Computed values

[r2SCAN] amorphous gallium-zinc oxide (5:1 Ga:Zn), O atom (bonded to 3 Ga; 3.79 Å from the defect) at an O vacancy holding one H (charge +1; as H on metal; the missing O was bonded to 3 Ga; nearest metals Ga at 1.8 Å, Ga at 1.8 Å, Ga at 2.0 Å, Zn at 2.9 Å and Ga at 3.0 Å) (remark: not checked against measurements; a learned potential made the glass; without the cell's charged background, about 0.2 eV higher per unit of positive charge; with the core hole its sign may differ): initial-state oxygen 1s core-electron binding energy minus its mean value in the film without defects = 0.13 eV, initial-state oxygen 1s core-electron binding energy minus that of the same atom without the defect = 0.14 eV
[r2SCAN] amorphous In-Ga oxide (In:Ga = 1:5), O atom (bonded to 2 Ga; 2.56 Å from the defect) at an O vacancy holding one H (charge +1; as H on metal; the missing O was bonded to 3 Ga; nearest metals Ga at 1.5 Å, Ga at 1.9 Å, Ga at 3.4 Å, Ga at 3.6 Å and Ga at 3.6 Å) (remark: not checked against measurements; a learned potential made the glass; includes a lasting rearrangement of the glass; without the cell's charged background, about 0.2 eV higher per unit of positive charge; with the core hole its sign may differ): initial-state oxygen 1s core-electron binding energy minus its mean value in the film without defects = -0.83 eV, initial-state oxygen 1s core-electron binding energy minus that of the same atom without the defect = -0.64 eV
[r2SCAN] amorphous Ga-Zn oxide (Ga:Zn = 1:5), O atom (bonded to 1 Ga and 2 Zn; 3.76 Å from the defect) at an O vacancy holding one H (charge +1; as H on metal; the missing O was bonded to 1 Ga and 3 Zn; nearest metals Zn at 1.9 Å, Ga at 2.0 Å, Zn at 2.0 Å, Zn at 2.4 Å and Zn at 3.1 Å) (remark: not checked against measurements; a learned potential made the glass; without the cell's charged background, about 0.2 eV higher per unit of positive charge; with the core hole its sign may differ): initial-state oxygen 1s core-electron binding energy minus its mean value in the film without defects = -0.11 eV, initial-state oxygen 1s core-electron binding energy minus that of the same atom without the defect = 0.26 eV
[r2SCAN] amorphous indium-gallium oxide (2:1 In:Ga), O atom (bonded to 3 In and 1 Ga; 3.96 Å from the defect) at an O vacancy holding two H (charge 0; as two H on metals; the missing O was bonded to 2 In and 1 Ga; nearest metals Ga at 1.9 Å, In at 2.0 Å, In at 2.1 Å, In at 3.4 Å and In at 3.8 Å) (remark: not checked against measurements; a learned potential made the glass; the structure isn't a minimum in HSE06; includes a lasting rearrangement of the glass; with the core hole its sign may differ): initial-state oxygen 1s core-electron binding energy minus its mean value in the film without defects = -0.01 eV, initial-state oxygen 1s core-electron binding energy minus that of the same atom without the defect = -0.01 eV
[r2SCAN] amorphous 4:1:1 indium-gallium-zinc oxide, O atom (bonded to 4 In; to 3 In without the defect; 3.01 Å from the defect) at an O vacancy holding one H (charge +1; as H on metal; the missing O was bonded to 4 In; nearest metals In at 2.1 Å, In at 2.2 Å, In at 2.3 Å, In at 2.8 Å and In at 3.8 Å) (remark: not checked against measurements; a learned potential made the glass; without the cell's charged background, about 0.2 eV higher per unit of positive charge; with the core hole its sign may differ): initial-state oxygen 1s core-electron binding energy minus its mean value in the film without defects = 0.20 eV, initial-state oxygen 1s core-electron binding energy minus that of the same atom without the defect = 0.11 eV
[r2SCAN] amorphous 2:3:1 indium-gallium-zinc oxide, O atom (bonded to 2 In and 1 Ga; 3.96 Å from the defect) at an O vacancy holding one H (charge +1; as H on metal; the missing O was bonded to 2 In and 2 Ga; nearest metals Ga at 1.9 Å, Ga at 2.4 Å, In at 2.4 Å, In at 2.8 Å and In at 3.4 Å) (remark: not checked against measurements; a learned potential made the glass; without the cell's charged background, about 0.2 eV higher per unit of positive charge; with the core hole its sign may differ): initial-state oxygen 1s core-electron binding energy minus its mean value in the film without defects = 0.22 eV, initial-state oxygen 1s core-electron binding energy minus that of the same atom without the defect = 0.19 eV
[r2SCAN] amorphous 3:2:1 indium-gallium-zinc oxide, O atom (neighbours Zn at 1.93 Å (which has 4 O), Zn at 1.96 Å (5 O), Zn at 1.97 Å (4 O), In at 2.08 Å (5 O)), quenched, defect-free, sample ID 3 (remark: not checked against measurements; a learned potential made the glass): initial-state oxygen 1s core-electron binding energy minus its mean value in the film without defects = 0.31 eV
[r2SCAN] amorphous indium-zinc oxide (5:1 In:Zn), O atom (neighbours Zn at 2.00 Å (which has 4 O), In at 2.14 Å (5 O), In at 2.19 Å (5 O), In at 2.23 Å (7 O)), quenched, defect-free, sample ID 3 (remark: not checked against measurements; a learned potential made the glass): initial-state oxygen 1s core-electron binding energy minus its mean value in the film without defects = -0.12 eV
[r2SCAN] amorphous In-Zn oxide (In:Zn = 1:2), O atom (bonded to 1 In and 3 Zn; 2.68 Å from the defect) at an O vacancy with one H 2.5 Å away (charge -1; as H on metal; the missing O was bonded to 1 In and 3 Zn; the metals nearest to the vacant site are In at 1.6 Å, Zn at 1.8 Å, Zn at 1.8 Å, Zn at 2.1 Å and In at 3.4 Å) (remark: not checked against measurements; a learned potential made the glass; it may ionize in a larger cell; metals trap two of the electrons, and in HSE06 such forms are almost never as stable as charge +1; without the cell's charged background, about 0.2 eV higher per unit of positive charge; with the core hole its sign may differ): initial-state oxygen 1s core-electron binding energy minus its mean value in the film without defects = 0.13 eV, initial-state oxygen 1s core-electron binding energy minus that of the same atom without the defect = 0.18 eV
[r2SCAN] amorphous gallium-zinc oxide (2:1 Ga:Zn), O atom (bonded to 3 Ga; 3.52 Å from the defect) at an O vacancy holding one H (charge +1; as H on metal; the missing O was bonded to 3 Ga; nearest metals Ga at 1.7 Å, Ga at 2.1 Å, Ga at 3.0 Å, Ga at 3.0 Å and Zn at 3.1 Å) (remark: not checked against measurements; a learned potential made the glass; without the cell's charged background, about 0.2 eV higher per unit of positive charge; with the core hole its sign may differ): initial-state oxygen 1s core-electron binding energy minus its mean value in the film without defects = 0.73 eV, initial-state oxygen 1s core-electron binding energy minus that of the same atom without the defect = -0.09 eV
[r2SCAN] amorphous InGaZnO4 (a-InGaZnO4), O atom (bonded to 2 Ga and 1 Zn; to 2 Ga and 2 Zn without the defect; 2.62 Å from the defect) at an O vacancy (charge +2; the missing O was bonded to 1 In, 1 Ga and 2 Zn; nearest metals Zn at 2.2 Å, Zn at 2.4 Å, Ga at 2.5 Å, In at 2.6 Å and Ga at 3.5 Å) (remark: not checked against measurements; a learned potential made the glass; without the cell's charged background, about 0.2 eV higher per unit of positive charge; with the core hole its sign may differ): initial-state oxygen 1s core-electron binding energy minus its mean value in the film without defects = 0.31 eV, initial-state oxygen 1s core-electron binding energy minus that of the same atom without the defect = 0.30 eV
[r2SCAN] amorphous 2:1:3 indium-gallium-zinc oxide, O atom (bonded to 2 In, 1 Ga and 1 Zn; 3.82 Å from the defect) at interstitial H (charge +1; as a hydroxyl; nearest metals Zn at 2.4 Å, In at 2.7 Å, In at 2.7 Å, Zn at 2.9 Å and Zn at 3.0 Å) (remark: not checked against measurements; a learned potential made the glass; without the cell's charged background, about 0.2 eV higher per unit of positive charge; with the core hole its sign may differ): initial-state oxygen 1s core-electron binding energy minus its mean value in the film without defects = 1.02 eV, initial-state oxygen 1s core-electron binding energy minus that of the same atom without the defect = 0.55 eV